{"formula": "orthorhombic PH₃ (hydrogen phosphide)", "sg": "No. 62", "xc": "r2SCAN+D4", "density [g/cm³]": 1.03, "energy above competing phases [meV/atom]": -20, "expt.": "PH3 (phase not stated): density 0.896 g/cm³ (138 K, X-ray density, X-ray diffraction)"}
{"formula": "trigonal ISSc", "sg": "No. 156", "xc": "r2SCAN+D4", "formation energy [eV per atom]": -1.82}
{"formula": "triclinic Ba₂H₅O₉P₃", "sg": "No. 1", "xc": "r²SCAN", "formation energy [eV per atom]": -2.06}
{"formula": "cubic cesium calcium tin bromide Cs₂CaSnBr₆", "sg": "No. 225", "xc": "r2SCAN+rVV10", "density [g/cm³]": 3.98, "energy above competing phases [meV/atom]": 24, "cohesive energy [eV/atom]": 3.40}
{"formula": "A-site-ordered perovskite Cr₄Cu₃O₁₂Y", "xc": "r2SCAN+U", "formation energy [eV per atom]": -2.02}
{"formula": "monoclinic potassium iron chromium telluride KFeCr₂Te₃", "sg": "No. 11", "xc": "PBE", "density [g/cm³]": 5.46, "cohesive energy [eV/atom]": 3.38}
{"formula": "monoclinic C₆CsP", "sg": "No. 12", "xc": "r2SCAN+rVV10", "formation energy [eV per atom]": -0.06}
{"formula": "tetragonal CdIn₂Se₄ (cadmium indium selenide)", "sg": "No. 121", "xc": "r2SCAN+rVV10", "formation energy [eV per atom]": -0.71}
{"formula": "LiBO2", "sg": "I-42d", "xc": "BEEF-vdW", "density [g/cm³]": 2.81, "expt.": "LiBO2 (P21/c): density 2.18 g/cm³"}
{"formula": "trigonal lithium manganese ruthenium bromide LiMnRuBr₆", "sg": "No. 149", "case": "double counting: following, kelvin: 600", "xc": "PBEsol+DMFT at 600 K", "magnetic ions' share of the states at the poorer edge of the gap by DMFT, taken as 0 if there is no gap or a wide band sets it [%]": 79}
{"formula": "orthorhombic FeH₂O₄Sc", "sg": "No. 43", "xc": "r2SCAN+U", "density [g/cm³]": 3.93, "energy above competing phases [meV/atom]": 39}
{"formula": "monoclinic Mn₂N₃Si", "sg": "No. 9", "xc": "r²SCAN", "volume [Å³ per atom]": 10.7}